DFT results

formula & symmetry & case & measured & theory & remark & electron affinity [eV] \\
\hline
orthorhombic ordered Ge$_{0.5}$Si$_{0.5}$O$_2$ (010) & Cmmm & film thickness 6.1 Å & - & DFT-PBEsol & - & 5.4 \\
monoclinic hafnium tin sulfide (HfSnS$_4$) & P2/m & 2D sheet, 2-layer slab & - & r2SCAN+rVV10 & - & 6.3 \\
orthorhombic yttrium aluminum nitride (YAl$_2$N$_3$) & Cmc2$_1$ & (110) surface plane, film thickness 5.0 Å & - & HSE06@PBE & - & 1.5 \\
Hf2ZrSe6 & C2/m & sheet, 1 layer & - & HSE06@PBE & - & 4.7 \\
Ga2PAs & P3m1 & (11-20) surface, 3.9 Å film & - & HSE06@PBE & - & 3.5 \\
rhombohedral ordered AlP$_{0.5}$As$_{0.5}$ (11$\bar{2}$0) & R3m & film thickness 17.7 Å & - & PBEsol+D3(BJ) & - & 4.5 \\
trigonal ordered MgS$_{0.5}$Se$_{0.5}$ (11$\bar{2}$0) & P3m1 & film thickness 4.1 Å & - & HSE06@PBE & - & 3.0 \\
monoclinic ordered GeAs$_{0.5}$P$_{0.5}$ & Cm & 2D sheet, 2-layer slab & - & PBE0@PBE & doubtful & 3.3 \\
monoclinic tin platinum sulfide (SnPtS$_4$) & C2/m & 2D sheet, 4-layer slab & - & DFT (LDA) & - & 5.4 \\
monoclinic ZnSnAsP (010) & Cc & film thickness 12.2 Å & - & HSE06@PBE & - & 4.2 \\
SnO2 & P3221 & (0001) surface, 8.3 Å film & SnO2 (P42/mnm): electron affinity = 4.8 eV & HSE06@PBE & - & 5.4 \\
CaGe2 & P63mc & (11-20) surface, 8.0 Å film & - & DFT-PBEsol & - & 3.8 \\
rhombohedral ordered In$_{0.5}$Ga$_{0.5}$S$_{0.5}$Se$_{0.5}$ & R3m & 2D sheet, 4-layer slab & - & PBE+D3(BJ) & doubtful & 5.7 \\
hexagonal GeC (germanium carbide) & P$\bar{6}$m2 & 2D sheet, 2-layer slab & - & DFT (LDA) & doubtful & 3.2 \\
trigonal ordered Ga$_{0.5}$In$_{0.5}$As$_{0.5}$Sb$_{0.5}$ (11$\bar{2}$0) & P3m1 & film thickness 6.5 Å & - & DFT-HSE06 & - & 4.2 \\
tetragonal lead tin telluride (PbSnTe$_2$) & P4/mmm & (110) surface plane, film thickness 12.7 Å & - & DFT-PBEsol & - & 3.7 \\
tetragonal Ga$_3$P$_2$As (100) & I$\bar{4}$m2 & film thickness 5.8 Å & - & PW91 & - & 4.9 \\
AlTaO$_4$ (aluminum orthotantalate) & - & thin (001)-oriented layer, thickness ≈ 10 Å & - & DFT (LDA) & - & 4.2 \\
rhombohedral Sb$_2$STe$_2$ & R3m & 2D sheet, 1-layer & - & DFT (LDA) & doubtful & 4.2 \\
BTaO4 & I41/amd & (110) surface, 4.4 Å film & - & DFT-PBEsol & - & 5.0 \\
orthorhombic Sb$_2$Te$_3$ (diantimony tritelluride) & Pnma & 2D sheet, 2-layer slab & - & PBE0@PBE & - & 3.6 \\
trigonal ordered CdS$_{0.5}$Se$_{0.5}$ (11$\bar{2}$0) & P3m1 & film thickness 4.3 Å & - & HSE06+D3(BJ) & - & 3.5 \\
LiZnP & - & (110) film, about 8 Å thick, with Cu for the outermost Li & - & DFT-r2SCAN & - & 3.7 \\
Ga2TeSe & P63mc & sheet, 3 layers & - & HSE06@PBE & doubtful & 4.5 \\